Calculations on the reaction Ni(tmeda)Cl2* → Ni(tmeda)Cl* + Cl* on Ni/Si-terminated NiSi(111) precovered with 3.9 I per nm² (1.54 nm² cell, tmeda: tetramethylethylenediamine) with optB88-vdW//rev-vdW-DF2 (remark: the same calculation in rev-vdW-DF2 missed its lab check on clean surfaces' barriers; any barrier to entering the layer is left out) yield an energy of the transition state relative to the gas-phase reactant of -1.46 eV. With rev-vdW-DF2//r²SCAN+rVV10, we obtain for the etch step (*N)(*O)2Si(NH2) + HF(g) → (*O)2SiF(NH2) + *NH (HF breaking the Si-N back bond, with a neighbouring group of the surface as the proton's relay) on a-Si2N2O with coverages of 1.7 nm⁻² for NH2, 3.4 nm⁻² for OH and 3.4 nm⁻² for NH (Si site, starting coordination 2 O (1.63, 1.64 Å) + 2 N (1.71, 1.72 Å), rupture of the 1.72 Å bond, lateral cell area 1.18 nm²) (remark: not checked against measurements; its edge-sharing tetrahedra may be unusually reactive; one patch of a glass that a learned potential made; one site of one small amorphous model; the surface is metastable, as it has a lower form) a reaction energy (from the separated reactants to the product) of -0.44 eV. With r²SCAN+rVV10, we obtain for the reaction Si-O + HBr → Si-Br + H-O of one molecule with one Si-O bond in vitreous La2Si2O7 (one scissile bond (1.68 Å, chosen for a low TS), attacked Si center bound to 4 O, leaving-group O to 2 Si and 1 La at 115° and 122° to the scissile bond) (remark: this method missed its lab check on reaction energies; a learned potential made the glass; other bonds change too; the search is unsure in glasses with a metal; the molecule splits at another bond first) a free energy of reaction (each gas at 1 bar, 25 °C) of 1.33 eV, a free energy of reaction (each gas at 1 bar, 400 °C) of 1.95 eV and a free energy of reaction (each gas at 1 bar, 900 °C) of 2.75 eV. With r²SCAN+rVV10 on rev-vdW-DF2 geometries, we obtain for an ordered monolayer of the sulfonic acid C8H18O3S (R-SO3H → RSO3* + ½ H2, R = octyl) on uncoated TiN(100) substrate (packing density 4.48 molecules/nm², 2 per supercell) (remark: not checked against measurements) a reaction energy per molecule (from the uncoated surface and the gas, negative if favourable) of -3.55 eV and a work function of the uncoated surface of 2.78 eV. With harmonic transition-state theory on rev-vdW-DF2, we obtain for the reaction Al(CH3CH(CH2)CH3)2* → Al(CH3CH(CH2)CH3)* + CH3CH(CH2)CH3* on Al/Cu-terminated η2-CuAl(001) (axes b < c < a) (remark: this method missed its lab check on barriers) a log10 of the forward rate constant in s⁻¹ (200 °C) of 10.2, a log10 of the forward rate constant in s⁻¹ (300 °C) of 10.7, a log10 of the forward rate constant in s⁻¹ (400 °C) of 11.0 and a log10 of the backward rate constant in s⁻¹ (300 °C, per site at unit coverages) of 8.1. With RPBE on r²SCAN geometries, we obtain for one impact of a neutral 25 eV Ne atom on adsorbate-free W(110) (normal incidence, impact line 0.87 Å from a top W atom and 0.84 Å from another W atom 2.1 Å below the top, slab at 0 K, at peak force on the projectile) (remark: not checked against measurements; one trajectory, not a mean) a potential energy (relative to the slab at rest and the projectile far away) of 18.16 eV. With RPBE on rescaled r²SCAN geometries, we obtain for a free-standing 0.71 nm thick (111) film of Au in Fm-3m (3 atomic layers, with 6.8 F atoms/nm² adsorbed in an ordered layer on the top face, 300 K, current along [1-21]) (remark: not checked against measurements) a ballistic conductance per width (Fermi level shifted by -0.2 eV) of 6.39 G₀/nm, a ballistic conductance per width (Fermi level shifted by -0.1 eV) of 6.51 G₀/nm, a ballistic conductance per width (Fermi level shifted by +0.1 eV) of 6.61 G₀/nm and a ballistic conductance per width (Fermi level shifted by +0.2 eV) of 6.64 G₀/nm. Calculations on cobalt interstitial at the 30° Shockley partial in Ge in Fd-3m (Burgers vector 1/6⟨112⟩, line along ⟨110⟩, glide plane (111), core structure: glide set, with its core atoms paired along the line, one defect per 16.1 Å of line) with r²SCAN (remark: this method missed its lab check in Si) yield a binding energy to the dislocation (positive if they attract, charge +1) of 0.45 eV and a binding energy to the dislocation (positive if they attract, charge 0) of 0.71 eV. Calculations on a Nb atom (in F3Nb; bonded to 3 F, and to 3 O of the surface) of the adsorbed product of the step O-H* + O-NbF4* → (O)2NbF3* + HF (earlier: NbF5 monomer binds at O-H and loses F as HF) on non-crystalline SiO2 carrying 4.1 OH per nm² of surface (surface coverage 0.69 nm⁻²) with r²SCAN ΔSCF on r²SCAN+rVV10 geometries (remark: not checked against measurements; one small patch, and a learned potential made the glass; the surface is metastable, as it has a lower form; the product may have lower forms; less sure, as electrons probably drifted into a level that the hole pulls down; less sure for a transition metal in a compound) yield a core-level Nb 3d5/2 binding-energy shift (relative to Nb bonded to 5 F in gaseous NbF5) of -2.31 eV and a final-state (screening) part of the Nb 3d5/2 shift (relative to Nb bonded to 5 F in gaseous NbF5) of -1.56 eV. With PBEsol on rescaled r²SCAN geometries, we obtain for an added fluorine atom in amorphous Ir45Ta55 (one cell, most stable site, distances to neighboring Ta atoms 2.12, 2.13, 2.15 and 2.67 Å, without ZPE correction) (remark: not checked against measurements; a learned potential made the glass) a solution energy at the most stable site (per atom, from F2 gas) of -2.75 eV. Calculations on aqueous-phase oxidation of the Si-Si bond of SiH3-SiH3 (Si cluster model) by H2O2 (reactants plus 4 explicit H2O, etchant conc. 1 M, multistep oxidative route) with r²SCAN-D4/SMD//B3LYP-D4 (remark: this method missed its lab check; the change with temperature is unreliable) yield a log10 of the Eyring rate per bond in s⁻¹ (80 °C, 1 mol/L of etchant) of -0.9. Calculations on La_i in amorphous W50Si20N30 (relaxation started from the biggest holes in the network, averaged over sites) with r²SCAN (remark: a learned potential made the glass) yield a Bader charge of La (at rest) of 1.59 e, a Bader volume of La (at rest) of 18.7 Å³, a magnetic moment of La (at rest) of 0 μB and a distance from La to its nearest atom (at rest) of 2.40 Å. Calculations on the aqueous equilibrium [Zr(C2H4NO2)2(OH)2(H2O)2] ⇌ [Zr(C2H4NO2)2(OH)3]⁻ + H2O + H⁺ (ligand, in any protonation state: glycinate) with r²SCAN-D4/SMD//B3LYP-D4 with 12 explicit outer waters (remark: the same calculation in ωB97M-V/SMD missed its lab check; the method's mean absolute error on like measurements is 2.6 log units) yield a pKa at 25 °C of 5.3. Calculations on the reaction Mo(CH2CHCH2)Cp(CO)2* → Mo(cyclo[CCHCHCHCH])(CH2CHCH2)(CO)2* + H* on Mo(321) precovered with 10.8 H per nm² (1.67 nm² cell) with RPBE//rev-vdW-DF2 (remark: an adsorbate's ring lies on the surface, and has nearly left its metal; the barrier may be too high, as the path starts above the reactants' lowest state; the barrier may be too low, as DFT didn't follow the whole path; the reactant is unbound in this method, so this means little) yield an activation barrier from the adsorbed reactant of 0.34 eV. With HSE06 on r²SCAN+rVV10 geometries, we obtain for O-deficient orthorhombic Pca2_1 Hf0.5Zr0.5O2 with uncompensated vacancies on 3.12% of the O sites (biaxially strained (+2%) (111) film, single Hf16Zr16O62 SQS, coherent polarization reversal, O-crossing path through Pbcm (cation planes traversed)) a calculated band gap (at the transition state) of 2.51 eV. With TASK, we obtain for interstitial O near the interface of amorphous Al2O3 on β-Ga2O3(-201) (4.2 Å into the β-Ga2O3 from interface 1, bonded to 2 O at charge +2, bonded to 3 Ga at charge -2) (remark: one site in one model; a metastable level in HSE06; the same calculation in HSE06 missed its lab check) a transition level above valence band of β-Ga2O3 (0/-1) of 2.46 eV. Calculations on near-interfacial O_i defect in an a-HfO2/a-Al2O3 stack (amorphous Al2O3 side of interface 2, depth 0.3 Å, bound to 2 Al and 1 Hf in the 0 charge state, 2 Al and 1 Hf in the -2 state) with r²SCAN (remark: one site in one model; includes a wider rearrangement of the stack; the defect moves or rebonds away from this site; not converged with the cell's size; the same calculation in HSE06 missed its lab check) yield a transition level above valence band of amorphous HfO2 (0/-2) of 1.15 eV. Calculations on H transfer from adsorbed HCOOH to the surface, leaving adsorbed COOH, on Ru(0001) already bearing 1.9 MeCp ligands per square nanometer (1.59 nm² surface supercell) with optB88-vdW//rev-vdW-DF2 (remark: the same calculation in rev-vdW-DF2 missed its lab check on clean surfaces' barriers) yield an activation barrier from the adsorbed reactant of 0.33 eV and a reverse activation barrier from the separately adsorbed products of 1.19 eV. With transition-state theory on RPBE, we obtain for a single adatom of Cr at a step of type A (square microfacet) on Ni(111) (remark: the same calculation in r2SCAN+rVV10 missed its lab check on barriers) a rate per path of hopping along the step's foot (25 °C) of 3.3e+08 s⁻¹, a rate per path of hopping along the step's foot (100 °C) of 2.1e+09 s⁻¹, a rate per path of hopping along the step's foot (250 °C) of 1.7e+10 s⁻¹ and a rate per path of hopping along the step's foot (400 °C) of 5.5e+10 s⁻¹. With LDA on rescaled PBEsol geometries, we obtain for the step along [1-12] on the (110) surface of Rh in Fm-3m (unreconstructed, one layer high, from the vicinal (13 11 -1) surface with terraces 13.1 Å wide) (remark: the same calculation in r2SCAN+rVV10 missed its lab check; not converged with the slab's thickness or the k-mesh) a step formation energy per period of 299 meV and a step formation energy per length of 65.1 meV/Å. With B3LYP-D4/C-PCM, we obtain for In-N cleavage TS with OH⁻ in water, InF2(H2O)-NHIn(OH)2(H2O) cluster model of InN (3 further explicit waters, etchant at 1 mol/L, hydrolysis; at this point: In-N breaks) a In-N distance (bond to the leaving group) of 3.130 Å and a magnitude of the imaginary frequency of 120 cm-1. Calculations on an O atom (bonded to 2 In and 1 Zn; 3.96 Å from the defect) at an O vacancy holding one H (charge -1; as H on metal; the missing O was bonded to 2 In, 1 Ga and 1 Zn; nearest metals In at 1.7 Å, Ga at 2.0 Å, In at 2.4 Å, Zn at 2.7 Å and Zn at 3.4 Å) in low-density amorphous structure of InGaZnO4 at 4.75 grams per cubic centimetre with HSE06 on r²SCAN geometries (remark: such values missed their lab check; a learned potential made the glass; it may ionize in a larger cell; metals trap two of the electrons, and in HSE06 such forms are almost never as stable as charge +1) yield a quadrupole coupling C_Q of ¹⁷O of 5.06 MHz. With r²SCAN+rVV10//rev-vdW-DF2, we obtain for SiH3SiH2* on Si-terminated NbSi2(10-12) precovered by CH3* at 7.8 nm⁻² (1.53 nm² surface supercell) (remark: the same calculation in rev-vdW-DF2 missed its lab check on clean surfaces; the surface itself rearranges; the layer rearranges into a higher form than its reference, and a lower one may exist; may include a further rebuilding of the surface) a formation energy (against SiH4(g) and H2(g)) of -0.37 eV. Calculations on a defect pair of a vacancy on the oxygen sublattice and scandium substituting for hafnium (V_O–Sc_Hf) in polar orthorhombic HfO2 in Pca21 (charge +2, spin 1/2, on the O site with 3 Hf at a mean 2.10 Å, about C1 symmetry, nucleus: Hf with 7 O at 2.03 to 2.24 Å, 2.24 Å from the atom with the most spin) with HSE (remark: the electron may be partly the host's own) yield a net spin on the atom (in its Voronoi cell) of -0.013 electrons, a net p spin on the atom (in its PAW sphere) of -0.001 electrons and a net d spin on the atom (in its PAW sphere) of -0.012 electrons.